When substitutional Ga on the In site at the P-core 30° Shockley partial in cubic indium(III) phosphide (InP) (F-43m) (Burgers vector 1/6⟨112⟩, line along ⟨110⟩, glide plane (111), core structure: glide set, with its core atoms paired along the line, one defect per 16.7 Å of line) is calculated with HSE06 on r2SCAN geometries (remark: the same calculation in r2SCAN missed its lab check in Si), the defect–dislocation interaction energy, attraction counted as positive, Fermi energy 0.55 eV above the valence band edge is 0.14 eV and the defect–dislocation interaction energy, attraction counted as positive, Fermi energy 1.29 eV above the valence band edge is 0.14 eV.
We ran r2SCAN on Si on C's site at the C core of the basal 90° Shockley partial in SiC (P63mc) (4H polytype, Burgers vector 1/3⟨1-100⟩, line along ⟨11-20⟩, glide plane (0001), core structure: glide set, with the double-period reconstruction, one defect per 12.3 Å of line) (remark: this method missed its lab check in Si) and found that its binding energy to the dislocation in charge state 0 (positive = attractive) is 3.06 eV and its binding energy to the dislocation in charge state +1 (positive = attractive) is 3.51 eV.
When Ti dopant on the Si lattice site at the Shockley partial with 90° between its line and Burgers vector in cubic silicon (Si) (Fd-3m) (Burgers vector 1/6⟨112⟩, line along ⟨110⟩, glide plane (111), core structure: glide set, with the single-period reconstruction, one defect per 15.4 Å of line) is calculated with dielectric-dependent r2SCAN hybrid on r2SCAN geometries (remark: the same calculation in r2SCAN missed its lab check; the clean core has a lower form, which was corrected for), the binding energy to the dislocation in charge state 0 (positive = attractive) is 1.42 eV.
We ran HSE06 on r2SCAN geometries on Si on Sb's site at the Ga core of the 30° Shockley partial in GaSb (F-43m) (Burgers vector 1/6⟨112⟩, line along ⟨110⟩, glide plane (111), core structure: glide set, with its core atoms paired along the line, one defect per 17.3 Å of line) (remark: the same calculation in r2SCAN missed its lab check in Si; only the best place tried, as it's hardly bound or is repelled; includes the potential of a charged line, which depends on the cell; an electronic state is unsure) and found that its binding energy to the dislocation in charge state -1 (positive = attractive) is -0.02 eV.
We ran dielectric-dependent r2SCAN hybrid on r2SCAN geometries on interstitial Cu at the As core of the 30° Shockley partial in AlAs (F-43m) (Burgers vector 1/6⟨112⟩, line along ⟨110⟩, glide plane (111), core structure: glide set, with its core atoms paired along the line, one defect per 16.1 Å of line) (remark: the same calculation in r2SCAN missed its lab check in Si; includes the potential of a charged line, which depends on the cell) and found that its binding energy to the dislocation (positive = attractive) for a mid-gap Fermi level, charge state -1 at the core and +1 in the bulk is 1.27 eV.
We ran r2SCAN on O interstitial at a threading edge dislocation in hexagonal gallium(III) nitride (GaN) (P63mc) (Burgers vector 1/3⟨11-20⟩, line along [0001], glide plane (1-100), core structure: 5/7 ring, one defect per 10.4 Å of line) (remark: this method missed its lab check in Si) and found that its defect–dislocation interaction energy, attraction counted as positive, Fermi energy 1.14 eV above the valence band edge is 4.20 eV and its defect–dislocation interaction energy, attraction counted as positive, Fermi energy 1.99 eV above the valence band edge is 4.24 eV.
We ran r2SCAN on Ge on C's site at the 30° Shockley partial in C (Fd-3m) (Burgers vector 1/6⟨112⟩, line along ⟨110⟩, glide plane (111), core structure: glide set, with its core atoms paired along the line, one defect per 10.1 Å of line) (remark: this method missed its lab check in Si) and found that its defect–dislocation interaction energy, attraction counted as positive, Fermi energy 0.07 eV above the valence band edge is 2.10 eV and its defect–dislocation interaction energy, attraction counted as positive, Fermi energy 4.16 eV above the valence band edge is 3.19 eV.
When substitutional Bi on the Ge site at a perfect screw dislocation in cubic germanium (Ge) (Fd-3m) (Burgers vector 1/2⟨110⟩, line along ⟨110⟩, core structure: glide set, reconstructed with a double period, one defect per 16.1 Å of line) is calculated with HSE06 on r2SCAN geometries (remark: the same calculation in r2SCAN missed its lab check in Si; the clean core has a lower form, which was corrected for; an electronic state is unsure), the dislocation binding energy (positive = attractive), E_F at 48% of the gap above the VBM, charge 0 at the core and +1 in the bulk is 0.36 eV and the binding energy to the dislocation in charge state +1 (positive = attractive) is 0.35 eV.
When Sb_Al at the Al core of the 30° Shockley partial dislocation in cubic aluminum antimonide (AlSb) (F-43m) (Burgers vector 1/6⟨112⟩, line along ⟨110⟩, glide plane (111), core structure: glide set, with its core atoms paired along the line, one defect per 17.5 Å of line) is calculated with r2SCAN (remark: this method missed its lab check in Si), the binding energy to the dislocation in charge state 0 (positive = attractive) is 0.83 eV.
We ran r2SCAN on P_As at the As core of the 90° Shockley partial dislocation in cubic gallium(III) arsenide (GaAs) (F-43m) (Burgers vector 1/6⟨112⟩, line along ⟨110⟩, glide plane (111), core structure: glide set, with the double-period reconstruction, one defect per 16.0 Å of line) (remark: this method missed its lab check in Si) and found that its binding energy to the dislocation in charge state 0 (positive = attractive) is 0.15 eV.
We ran dielectric-dependent r2SCAN hybrid on r2SCAN geometries on S_N at an (a+c)-type threading mixed dislocation in hexagonal aluminum nitride (AlN) (P63mc) (Burgers vector 1/3⟨11-23⟩, line along [0001], glide plane (1-100), lowest core structure found, one defect per 10.0 Å of line) (remark: the same calculation in r2SCAN missed its lab check in Si; the core shifts or is rebuilt, so it depends on the defects' spacing; may not be converged with the cell's size) and found that its binding energy to the dislocation (positive = attractive) for a mid-gap Fermi level, charge state 0 at the core and +1 in the bulk is 2.71 eV.
When substitutional Bi on the Nb site at the 1/2⟨111⟩ edge dislocation in cubic niobium metal (Nb) (Im-3m) (Burgers vector 1/2⟨111⟩, line along ⟨112⟩, glide plane (110), one defect per 8.0 Å of line) is calculated with r2SCAN on PBEsol geometries (remark: this method missed its lab check in other metals), the dislocation binding energy E_b (E_b > 0 means attraction) is 0.21 eV.
When interstitial Na at the perfect screw dislocation in ZnTe (F-43m) (Burgers vector 1/2⟨110⟩, line along ⟨110⟩, lowest core structure found, one defect per 17.3 Å of line) is calculated with HSE06 on r2SCAN geometries (remark: the same calculation in r2SCAN missed its lab check in Si; the core shifts or is rebuilt, so it depends on the defects' spacing), the binding energy to the dislocation in charge state +1 (positive = attractive) is 0.60 eV.
When substitutional Cu on the Zn site at a perfect screw dislocation in cubic zinc(II) selenide (ZnSe) (F-43m) (Burgers vector 1/2⟨110⟩, line along ⟨110⟩, lowest core structure found, one defect per 16.0 Å of line) is calculated with dielectric-dependent r2SCAN hybrid on r2SCAN geometries (remark: the same calculation in r2SCAN missed its lab check in Si), the binding energy to the dislocation in charge state -1 (positive = attractive) is 0.25 eV.
When Au on an interstitial site at the 90° (edge) 1/2⟨110⟩ dislocation in cubic gold (Au) (Fm-3m) (Burgers vector 1/2⟨110⟩, line along ⟨112⟩, glide plane (111), one defect per 10.0 Å of line) is calculated with RPBE on PBEsol geometries (remark: the same calculation in r2SCAN missed its lab check in other metals; may not be converged with the cell's size), the dislocation binding energy E_b (E_b > 0 means attraction) is 1.74 eV.